Calculated properties

Task: estimate the r²SCAN-L result for the nickel silicide Ni5Si (C2/m).
Answer: density of states within about 0.4 eV of the Fermi level 1.114 states/eV per atom, spin polarisation near the Fermi level -26.53 % and largest spin moment on one atom 0.301 μB

Q: What does r²SCAN+SOC give for Si substituting for C (site 4 of 4) in Ta7NbC8 (P2/m) (1 in 16)?
A: The density of states within about 0.4 eV of the Fermi level is 0.305 states/eV per atom.

Q: What does BLYP give for intermetallic MgLaCd (Cmcm)?
A: The density of states within about 0.4 eV of the Fermi level is 0.757 states/eV per atom.

Q: What does r2SCAN give for Ti substituting for Ta (site 1 of 2) in Ta4Mo3 (R-3m) (1 in 16)?
A: The density of states within about 0.4 eV of the Fermi level is 0.804 states/eV per atom.

Q: What does r²SCAN+D3(BJ) give for a neutral Ta vacancy (site 1 of 2) in PtSnTa2Se8 (P3m1) (36-atom cell)?
A: The density of states within about 0.4 eV of the Fermi level is 0.335 states/eV per atom.

Q: What does rev-vdW-DF2 give for a neutral Cu-on-Al antisite (next to 11 Al, 2 Cu and 2 Ru) in RuIrCu2Al8 (C222) (36-atom cell)?
A: The density of states within about 0.4 eV of the Fermi level is 0.368 states/eV per atom.

Task: estimate the HSE12s result for Sc substituting for Sr in infinite-layer SrCuO2 (P4/mmm) (1 in 8).
Answer: density of states within about 0.4 eV of the Fermi level 0.131 states/eV per atom

Task: estimate the HSE06 result for Hg_Al in B8 AlAs (1/18 substitution).
Answer: density of states within about 0.4 eV of the Fermi level 0.166 states/eV per atom

Q: What does r2SCAN give for neutral Va_Pd (next to 2 Ca, 2 Nb and 8 Pd) in intermetallic CaNbPd6 (P4/mmm) (cell size N_atoms = 32) (remark: doubtful)?
A: The density of states within about 0.4 eV of the Fermi level is 0.334 states/eV per atom.

Q: What does PBEsol give for Zr4SnC2As (Amm2)?
A: The density of states within about 0.4 eV of the Fermi level is 0.363 states/eV per atom.

Q: What does PBEsol give for a vanadium-for-Ti substitution (site 1 of 3) in zirconium titanium platinum silicide ZrTi3Pt4Si4 (Pm) (1/6 substitution)?
A: The density of states within about 0.4 eV of the Fermi level is 0.464 states/eV per atom, the spin polarisation near the Fermi level is 6.38 %, the net spin moment of the cell is 0.640 μB and the largest spin moment on one atom is 0.697 μB.

Q: What does PBEsol give for Al_Ni in intermetallic NbNi2 (Fd-3m) (1/16 substitution)?
A: The density of states within about 0.4 eV of the Fermi level is 1.347 states/eV per atom.

Q: What does r2SCAN give for neutral Va_Pd (site 1 of 4) in intermetallic Sr3YPd8 (Cm) (cell size N_atoms = 36)?
A: The density of states within about 0.4 eV of the Fermi level is 0.445 states/eV per atom.

Task: estimate the r²SCAN+SOC result for a neutral Sb-on-Cu antisite (site 1 of 11) in Cu11Sb3 (Pm) (28-atom cell).
Answer: density of states within about 0.4 eV of the Fermi level 0.225 states/eV per atom

Q: What does PBEsol+SOC give for intermetallic TaRh3 (R-3m)?
A: The density of states within about 0.4 eV of the Fermi level is 0.606 states/eV per atom.

Q: What does vdW-DF2 give for intermetallic Ti2Pt3Ni3 (Pmmm)?
A: The density of states within about 0.4 eV of the Fermi level is 0.674 states/eV per atom.